We ran ωB97M-V/SMD//B3LYP-D4 on the second transition state in the aqueous cleavage of the Si-Si bond of SiF-Si across the dimer of a nine-atom cage cut from Si(100) and capped with H (a cluster model of silicon) by water (3 further explicit waters, in pure water, direct path with no adduct; at this point: 2 H transfers) and found that its partial charge on the central Si from IAO population analysis is 1.13 e and its IAO charge on the leaving Si is -0.23 e.
We ran ωB97M-V/SMD//B3LYP-D4 on the transition state in the aqueous cleavage of the Si-Si bond of SiH(SiH3)2-SiH3 (a cluster model of silicon) by NH3 (3 further explicit waters, etchant at 1 mol/L, direct path with no adduct; at this point: Si-N forms, Si-Si breaks and H transfer) and found that its partial charge on the central Si from IAO population analysis is 0.54 e, its IAO charge on the leaving Si is -0.06 e and its Wiberg index of the developing Si···N bond is 0.74.
When the second intermediate in the aqueous cleavage of the Si-Sn bond of Si(OH)3-SnH3 (a cluster model of SiGeSn) by water (3 further explicit waters, in pure water, associative path; at this point: with the bond broken and a new group on the center) is calculated with ωB97M-V/SMD//B3LYP-D4, the partial charge on the central Si from IAO population analysis is 1.96 e and the IAO charge on the leaving Sn is -0.18 e.
When the fourth transition state in the aqueous cleavage of the Si-Si bond of Si(SiH3)F2-SiH3 (a cluster model of silicon) by HF2⁻ (3 further explicit waters, etchant at 1 mol/L, associative path; at this point: 2 H transfers) is calculated with ωB97M-V/SMD//B3LYP-D4, the partial charge on the central Si from IAO population analysis is 1.69 e and the IAO charge on the leaving Si is -0.20 e.
We ran ωB97M-V/SMD//B3LYP-D4 on the third transition state in the aqueous cleavage of the Si-Si bond of Si(SiH3)2(OH)-SiH3 (a cluster model of silicon) by water (helped by ethylenediamine) (3 further explicit waters, etchant at 1 mol/L, associative path; at this point: H transfer) and found that its partial charge on the central Si from IAO population analysis is 1.07 e and its IAO charge on the leaving Si is 0.00 e.
When the second intermediate in the aqueous cleavage of the Si-Si bond of SiH(OSiH3)2-SiH3 (a cluster model of silicon's native oxide) by water (3 further explicit waters, in pure water, associative path; at this point: with the bond broken and a new group on the center) is calculated with ωB97M-V/SMD//B3LYP-D4, the partial charge on the central Si from IAO population analysis is 1.68 e and the IAO charge on the leaving Si is -0.22 e.
We ran ωB97M-V/SMD//B3LYP-D4 on the second intermediate in the aqueous cleavage of the Si-Si bond of Si(SiH3)2(OH)-SiH3 (a cluster model of silicon) by F⁻ (1 further explicit water, etchant at 1 mol/L, associative path; at this point: with the bond broken and a new group on the center) and found that its partial charge on the central Si from IAO population analysis is 1.10 e, its IAO charge on the leaving Si is -0.21 e and its bond order (Wiberg) of the new Si–F linkage is 0.58.
We ran ωB97M-V/SMD//B3LYP-D4 on the second intermediate in the aqueous cleavage of the Si-Si bond of Si(SiH3)(OH)2-SiH3 (a cluster model of silicon) by F⁻ with NH4⁺ (3 further explicit waters, etchant at 1 mol/L, its parts already together, associative path; at this point: with the bond broken and a new group on the center) and found that its partial charge on the central Si from IAO population analysis is 1.56 e, its IAO charge on the leaving Si is -0.22 e and its bond order (Wiberg) of the new Si–F linkage is 0.60.